{"compound": "Ga3AlPAs3", "space_group": "Pmm2, No. 25", "system": "[010] axis strained uniaxially by +1.5%", "method": "PBEsol", "remark": "doubtful", "static dielectric constant": 14.1}
{"compound": "Gd3NiAg2", "space_group": "P4/mmm", "method": "PBEsol", "vt (polycrystal) [km/s]": 1.589, "elastic Debye temperature θD [K]": 190.2}
{"compound": "CdHgZn2Te4", "space_group": "Amm2, No. 38", "method": "M05-2X", "theoretical energy gap [eV]": 3.72}
{"compound": "LuSbI6", "space_group": "C2", "system": "-1% biaxial strain in the (001) plane", "method": "HSE06+D3(BJ)", "theoretical smallest direct gap [eV]": 3.138, "strain energy [meV per atom]": 0.973, "mean in-plane stress σ∥ (positive = tensile) [GPa]": -0.409}
{"compound": "Rb2CsKAg4Se4", "space_group": "C2/m, No. 12", "method": "HSE06", "remark": "without LO-TO splitting", "top zone-centre optical mode [cm^-1]": 169}
{"compound": "Sr2Ca2P2S", "space_group": "I4/mmm", "method": "HSE06", "theoretical energy gap [eV]": 1.59}
{"compound": "CaAcGaO4", "space_group": "I4mm, No. 107", "system": "at the lattice parameters of SrAcGaO4", "method": "r²SCAN+D3(BJ)", "softest optical mode frequency at q = 0 (negative if unstable) [cm^-1]": 75.17, "mean high-frequency relative permittivity": 4.066, "directionally averaged long-wavelength refractive index": 2.017, "refractive index difference ne − no": 0.010}
{"compound": "chalcopyrite ZnGeSb2", "space_group": "I-42d", "method": "HSE06", "remark": "without LO-TO splitting", "top zone-centre optical mode [cm^-1]": 233}
{"compound": "TaNb2Mo", "space_group": "Immm, No. 71", "method": "PET-MAD-S 1.6 (machine-learned potential)", "shear modulus (VRH average) [GPa]": 52.38, "Hill-averaged Young's modulus [GPa]": 139.8, "ν_VRH": 0.334, "polycrystalline longitudinal elastic wave velocity vl [km/s]": 4.388, "vt (polycrystal) [km/s]": 2.190, "elastic Debye temperature θD [K]": 281.3}
{"compound": "WFe3", "space_group": "Pm-3m, No. 221", "method": "OFR2", "theoretical energy gap [eV]": 0.00}
{"compound": "ScRuNiAl", "space_group": "F-43m, No. 216", "method": "RPA@r²SCAN", "remark": "doubtful: it includes the strain energy of another functional's geometry", "formation energy from the elements [eV atom⁻¹]": -0.63}
{"compound": "Sr4Sb2O", "space_group": "I4mm, No. 107", "system": "[001] axis strained uniaxially by -1%", "method": "MN12-SX", "theoretical smallest direct gap [eV]": 1.739}
{"compound": "Ge2As2Te5", "space_group": "P-3m1", "system": "-2.25% uniaxial strain along [11-20]", "method": "HSE06", "remark": "doubtful", "theoretical energy gap [eV]": 0.41}
{"compound": "Ca2Y2AgAuTe6", "space_group": "Amm2, No. 38", "system": "biaxial ε∥ = +2%, (001) plane", "method": "r2SCAN", "remark": "doubtful", "mean high-frequency relative permittivity": 8.793, "directionally averaged long-wavelength refractive index": 2.965}
{"compound": "CsIBr2", "space_group": "P6_3/mmc, No. 194", "method": "HSE06", "effective mass of electrons [mₑ]": 0.91}
{"compound": "CoPdNi4", "space_group": "P3m1, No. 156", "method": "PBEsol", "remark": "without LO-TO splitting", "top zone-centre optical mode [cm^-1]": 300}
{"compound": "YInF6", "space_group": "Fm-3m", "method": "PET-MAD-S 1.6 (machine-learned potential)", "formation energy from the elements [eV atom⁻¹]": -3.61}
{"compound": "BaAuIn2Si", "space_group": "I4mm", "method": "r2SCAN", "lattice constant a [Å]": 4.661, "unit-cell parameter c [Å]": 11.62, "volumetric mass density [g/cm3]": 7.789, "mean nearest-neighbour (NN) spacing [Å]": 2.818}
{"compound": "Li2CdI4", "space_group": "C2/m", "method": "LC-ωPBE", "elastic Debye temperature θD [K]": 128.6}
{"compound": "CaCd2Sb2", "space_group": "C2/m, No. 12", "method": "PBEsol", "shear modulus (VRH average) [GPa]": 19.99, "Hill-averaged Young's modulus [GPa]": 52.27, "frequency of the highest optical mode at Γ in the computed cell [cm^-1]": 168.7, "ν_VRH": 0.307, "polycrystalline longitudinal elastic wave velocity vl [km/s]": 3.447, "vt (polycrystal) [km/s]": 1.818}
{"compound": "GeSb2Te4", "space_group": "R3m", "system": "+2% uniaxial strain along [11-20]", "method": "r²SCAN+rVV10", "V/N [A^3/atom]": 31.8}
{"compound": "ordered Sr0.25Ca0.75Ge", "space_group": "Cm, No. 8", "system": "uniaxially strained by +2% along [100], zero transverse strain", "method": "PET-OMAD-S (machine-learned potential)", "remark": "without LO-TO splitting", "top zone-centre optical mode [cm^-1]": 207}
{"compound": "Ga2Al3P3As2", "space_group": "R3m", "system": "+1% biaxial strain in the (0001) plane", "method": "PBEsol", "softest optical mode frequency at q = 0 (negative if unstable) [cm^-1]": 49.67}
{"compound": "TaNbCo", "space_group": "Fmmm, No. 69", "method": "SevenNet-l3i5 (machine-learned potential)", "shear modulus (VRH average) [GPa]": 41.00, "Hill-averaged Young's modulus [GPa]": 115.7, "ν_VRH": 0.411, "polycrystalline longitudinal elastic wave velocity vl [km/s]": 4.806, "vt (polycrystal) [km/s]": 1.869, "elastic Debye temperature θD [K]": 252.0}
{"compound": "ilmenite-type ZnTiO3", "method": "GAM", "V/N [A^3/atom]": 10.9}
{"compound": "Cd2Sn2P3Sb", "space_group": "C2, No. 5", "system": "biaxial ε∥ = +3%, (010) plane", "method": "HSE06", "theoretical energy gap [eV]": 0.52}
{"compound": "scheelite-type BaWO4", "system": "biaxial ε∥ = +3%, (001) plane", "method": "HSE06", "theoretical smallest direct gap [eV]": 6.307}
{"compound": "W2Nb2Ge3Si5", "space_group": "P4mm", "method": "WC", "N(E) within ~0.4 eV of EF [states/eV per atom]": 0.270}
{"compound": "Pt3CuAl2", "space_group": "P3m1, No. 156", "system": "biaxial ε∥ = +3.6%, (0001) plane", "method": "r2SCAN", "(0001) out-of-plane strain [%]": -2.862}
{"compound": "CuPdAs", "space_group": "F-43m, No. 216", "method": "PBEsol", "theoretical energy gap [eV]": 0.00}
{"compound": "HfTaSi", "space_group": "Ima2, No. 46", "method": "PBEsol", "remark": "without LO-TO splitting", "top zone-centre optical mode [cm^-1]": 396}
{"compound": "2H-NbSe2", "system": "biaxial ε∥ = +3%, (0001) plane", "method": "LDA", "remark": "without LO-TO splitting", "top zone-centre optical mode [cm^-1]": 276}